compound, case, theory, remark, E_ads for reactive adsorption from the gas phase (negative if exothermic) [eV]
"atomic H adsorbed on GaN(0001), with H on three in four of the top Ga atoms", "coverage 0.95 per nm², reacted: H2 (with H from the surface, unbound)", HSE06-D3//r²SCAN+rVV10, not checked against measurements; the slab has an unscreened polarization field; other products may be lower, -1.21
"HCOOH adsorbed on Si0.5Ge0.5(100)-(2×1), with one H on each dimer atom", "coverage 0.82 per nm², reacted: CH3O2 (with H from the surface, on Si)", r²SCAN+rVV10, not checked against measurements; one random arrangement of the alloy; other products may be lower, -1.10
GaMe3 adsorbed on bare amorphous InGaZnO4, "coverage 0.86 per nm², reacted: split into GaC2H6 (on O) and CH3 (on Ga), 1 Ga-C bond opened", HSE06-D3//r²SCAN+rVV10, "not checked against measurements; one small patch, and a learned potential made the glass; other products may be lower", -2.62
N₂O on the fully Si–H terminated Si(110) surface, "coverage 0.80 per nm², reacted: split into N2 (unbound) and O (on Si), 1 N-O bond opened", RPBE-D3//r²SCAN+rVV10, not checked against measurements; other products may be lower, -3.46
AlMe3 adsorbed on bare β-Si3N4(0001), "coverage 0.67 per nm², reacted: split into Al (on N) and 3 × CH3 (on Si), 3 Al-C bonds opened", HSE06-D3//r²SCAN+rVV10, "not checked against measurements; counts from the monomer, though the vapour can be largely dimers; the surface is metastable, as it has a lower form; other products may be lower", -8.54
SiMe3(NMe2) adsorbed on bare rutile SnO2(110), "coverage 0.78 per nm², reacted: its Si on 1 O, rearranged, and in the adsorbate 1 Si-C bond opened and 1 C-N bond formed", r²SCAN+rVV10, "not checked against measurements; electrons probably enter the slab's conduction band, so it's sensitive to the cell and method; depends on the slab's thickness; other products may be lower", -2.63
MoOCl4 adsorbed on bare Ru(0001), "coverage 0.99 per nm², reacted: split into MoOCl (on Ru) and 3 × Cl (on Ru), 3 Mo-Cl bonds opened", vdW-DF2, the same calculation in r2SCAN+rVV10 missed its lab check, -4.30
"NH₂ adsorbed on TiN(111) whose next N layer is made up entirely of O, with one H per three O, attached to O", "coverage 1.08 per nm², reacted: NH3 (with H from the surface, unbound)", RPBE, not checked against measurements; an idealized termination; other products may be lower, -3.16